First-principles data

RPA@r2SCAN predicts that Ca1 Co1 H6 K1 in F-43m has an E_form of -0.3 eV atom⁻¹.
r2SCAN gives MnVCo6Si4 in C2/m an E_form of -0.4 eV atom⁻¹.
BEEF-vdW gives Ag3 Ca2 in Immm (remark: doubtful: it includes the strain energy of another functional's geometry) an E_form of -0.3 eV atom⁻¹.
vdW-DF2 gives Au1 La1 Si1 in I-4m2 an E_form of -0.7 eV atom⁻¹.